{"formula": "the gas-phase dissociative electron attachment e⁻ + InMe2(StBu) → InMe2 + StBu⁻", "xc": "r²SCAN-D4//ωB97X-D3(BJ)", "remark": "not checked against measurements", "thermochemical onset at 0 K [eV]": 1.11}
{"formula": "polar orthorhombic (Pca2_1) ZrO2, Al on 6.25% of cation sites, Gd on 6.25% of cation sites, compensating O vacancies on 3.12% of O sites", "case": "fully relaxed, single Zr28Al2Gd2O62 SQS", "xc": "r²SCAN", "remark": "not checked against measurements; a more distorted form of the stress-free polar phase is lower", "B_VRH [GPa]": 178, "isotropic aggregate shear modulus, (GV + GR)/2 [GPa]": 80}
{"formula": "a-Si3N4 slab terminated by NH2 (4.3 nm⁻²) and NH (4.3 nm⁻²)", "case": "reaction N-H* + Ru(EtCp)(dmpd) → N-Ru(dmpd)* + EtCpH (Ru(EtCp)(dmpd) = (2,4-dimethylpentadienyl)(ethylcyclopentadienyl)ruthenium) at a full inhibitor layer of acetylacetone (enol) (bound by Hacac + NH2* → C5H7O2* + NH3; 3.4 per nm²), less one molecule per cell,, A = 1.16 nm², P = 10 Pa", "xc": "transition-state theory on HSE06-D3(BJ)//r²SCAN+rVV10", "remark": "not checked against measurements; a spectator ligand has slipped on or left its metal; crowded by its periodic images; its edge-sharing tetrahedra may be unusually reactive; one patch of a glass that a learned potential made; the slab has a lower form; with estimated vibrations", "common logarithm of the forward reaction rate coefficient (per second, from the adsorbed state) at 250 °C": -22.7}
{"formula": "RuCpEt(CO)2 adsorbed on Si(100)-(2×1), with one H on each dimer atom", "case": "coverage 0.85 per nm², intact", "xc": "r²SCAN+rVV10", "shortest adsorbate-surface Ru(ads)···H(surf) contact (non-bonded) [Å]": 3.24, "largest change in C–C bond distance upon adsorption [Å]": 0.021, "largest adsorption-induced change in Ru-C bond length [Å]": 0.013}